DFT results

Formula & Space group & Method & Remark & Bulk modulus [GPa] \\
\hline
Mo3TeSSe4 & Cm & GFN1-xTB (tight binding) & doubtful: it relaxed to a cell whose proportions differ from the given one's by over 8% & 56 \\
ordered ZrSi1.25Ge0.75 & Cm & SevenNet-l3i5 (machine-learned potential) & - & 115 \\
Zr2AuAg intermetallic & P4/mmm & EAM (force field) & - & 124 \\
CaScCu2Ga2 intermetallic & P-3m1 & PBEsol & - & 72 \\
NbMo intermetallic & Pm-3m & PBEsol & - & 232 \\
PdNiAuIn2 & P3m1 & MACE-MPA-0 (machine-learned potential) & - & 100 \\
ordered Cd0.8Zn0.2S & I-4 & PET-OMat-S (machine-learned potential) & - & 56 \\
ordered Ta3W0.5Mo0.5 & I4/mmm & SevenNet-l3i5 (machine-learned potential) & - & 195 \\
Nb2W6Mo3 & C2/m & PET-OMAD-S (machine-learned potential) & - & 256 \\
Rb3SF & Pm-3m & PBEsol & - & 23 \\
VW3CN3 & P3m1 & PBEsol & - & 385 \\
gallium aluminum nitride (Ga4Al3N7) & Cm & PET-OMat-S (machine-learned potential) & - & 178 \\
Heusler HfPd2Sn & - & MACE-MPA-0 (machine-learned potential) & - & 146 \\
Ba2Pt3Zn6 intermetallic & P-62m & PBEsol & - & 63 \\
CsLiCdTe2 & I-4m2 & PET-OMat-S (machine-learned potential) & - & 17 \\
copper aluminum silicide (Cu5Al2Si) & I4/mmm & MACE-MPA-0 (machine-learned potential) & - & 129 \\
TiMo2AlC2 MAX phase & - & PET-OMat-S (machine-learned potential) & - & 211 \\
YPd2Sn2 intermetallic & P4/nmm & PET-OMat-S (machine-learned potential) & - & 93 \\
TiCoCu2 intermetallic & Fmmm & PBEsol & - & 188 \\
cesium aluminum bismuth hydride (CsAlBiH) & P3m1 & PBEsol & - & 24 \\
strontium tantalum nickel arsenide (SrTaNiAs2) & F222 & HSE06 & - & 77 \\
titanium molybdenum sulfide (TiMoS4) & P-6m2 & GFN1-xTB (tight binding) & doubtful: it relaxed to a cell whose proportions differ from the given one's by over 8% & 55 \\
Pb4SnSTe4 & Cm & PET-OMAD-S (machine-learned potential) & - & 43 \\
Ti2IrRh intermetallic & Cmcm & PET-MAD-S 1.6 (machine-learned potential) & - & 167 \\
tantalum tungsten carbide (Ta6WC7) & C2/m & PBEsol & - & 351 \\
ordered Ta1.5Nb1.5Mo & R-3m & r²SCAN & - & 207 \\
Mo3Se2S2Te2 & Cm & r²SCAN+rVV10 & - & 48 \\
BaSrSnTiO6 & F-43m & MACE-MPA-0 (machine-learned potential) & - & 150 \\
hafnium zirconium nickel silicide (Hf2ZrNi4Si4) & Immm & PBEsol & - & 189 \\
tantalum sulfide (Ta3S4) & P63/m & PET-MAD-S 1.6 (machine-learned potential) & - & 99 \\
Ga5P2As2Sb & C2 & MACE-MPA-0+D3(BJ) (machine-learned potential) & - & 75 \\
iron cobalt boride (FeCo5B2) & P21 & PET-OMat-S (machine-learned potential) & - & 217 \\